Simulation summary

Calculations on the band of the O-H stretch of weakly hydrogen-bonded OH bonded to Si (one mode per cell) at the reacting site before the step O-H* + SiMe3(NMe2) → O-SiMe3* + HNMe2 on α-quartz SiO2(10-10) with 7.6 vicinal silanols per nm² (slab model with a cell area of 1.3 nm²) with r2SCAN+rVV10 (remark: such values missed their lab check in r2SCAN+rVV10) yield a harmonic frequency of 3634 cm⁻¹ and a harmonic vibrational frequency upon H-to-D isotopic substitution of 2648 cm⁻¹.
With r2SCAN+rVV10, we obtain for the band of the symmetric N-C stretch of CH3 bonded to N (one mode per cell) at the reacting site after the step O-H* + SiMe2(NMe2)2 → O-SiMe2(NMe2)* + HNMe2 on hydroxylated monoclinic HfO2(-111), with 2.3 terminal OH and 2.3 bridging OH per nm² (1.3 nm² cell) (remark: such values missed their lab check in r2SCAN+rVV10; the product may have lower forms) a harmonic frequency of 909 cm⁻¹ and a harmonic vibrational frequency upon H-to-D isotopic substitution of 805 cm⁻¹.
With DFT (PBEsol), we obtain for the band of the N-H stretch of weakly hydrogen-bonded NH bonded to two Si (one mode per cell) at the reacting site before the step N-HfCl3* + N2H4 → N-HfCl2(NHNH2)* + HCl (earlier: HfCl4 binds at N-H and loses Cl as HCl) on β-Si3N4(0001) functionalized with NH2 at 6.0/nm² and NH at 6.0/nm² (slab model with a cell area of 1.5 nm²) (remark: such values missed their lab check in r2SCAN+rVV10) a harmonic frequency of 3158 cm⁻¹.
With rev-vdW-DF2, we obtain for the band of the Ga-O stretch of OH bonded to Ga and Ti (one mode per cell) at the reacting site after the step O-H* + TiCl4 → O-TiCl3* + HCl on OH-terminated amorphous InGaZnO4 (6.9 OH nm⁻²) (slab model with a cell area of 1.2 nm²) (remark: such values missed their lab check in r2SCAN+rVV10; one small patch, and a learned potential made the glass; the product may have lower forms) a harmonic frequency of 467 cm⁻¹.
With RPBE at r2SCAN's lattice, we obtain for the phosphorus-iron pair (P_N–Fe_Ga) in hexagonal gallium mononitride (charge 0, C3v symmetry, local vibrational mode: the highest of 2, 2-fold degenerate, in a phonon gap) (remark: its lab check passed, but had no case like this) a harmonic vibrational frequency of 449 cm⁻¹.
With DFT (PBEsol), we obtain for the band of the Si-H stretch of SiH bonded to Ge and two Si (one mode per cell) beside the reacting site before the step B2H6(g) → BH3* + BH3(g) (at two bonded surface atoms (bare Ge and bare Ge)) on otherwise H-saturated Si(110) surface (slab model with a cell area of 1.3 nm²) a harmonic frequency of 2061 cm⁻¹.
Calculations on the nitrogen-aluminum pair (N_O–Al_Hf) in ordered Hf0.5Zr0.5O2 (Pc, monoclinic) (polar orthorhombic phase, Hf and Zr in alternate (001) planes, charge +1, at a 3-fold site of O, C1 symmetry, local vibrational mode: the only one, mainly a stretch of O-N) with HSE06 at r2SCAN's lattice (remark: its lab check passed, but had no case like this) yield a harmonic vibrational frequency of 1008 cm⁻¹.
With rev-vdW-DF2, we obtain for the band of the symmetric Ru-N stretch of NH2 bonded to two Ru (one mode per cell) at the reacting site before the step NH2* → NH* + H* (earlier: NH2 is adsorbed alone) on bare Ru(0001) surface (slab model with a cell area of 1.0 nm²) (remark: such values missed their lab check in r2SCAN+rVV10) a harmonic frequency of 500 cm⁻¹.
Calculations on the band of the bend of OH bonded to two Al (the highest in wavenumber of 3 such; one mode per cell) at the reacting site after the step O-H* + SiPh(OMe)3 → O-SiPh(OMe)2* + MeOH on hydroxyl-terminated α-Al2O3(0001) (15.3 μ-OH/nm²) (slab model with a cell area of 1.4 nm²) with r2SCAN+rVV10 (remark: such values missed their lab check in r2SCAN+rVV10; the product may have lower forms) yield a harmonic frequency of 999 cm⁻¹ and a harmonic vibrational frequency upon H-to-D isotopic substitution of 749 cm⁻¹.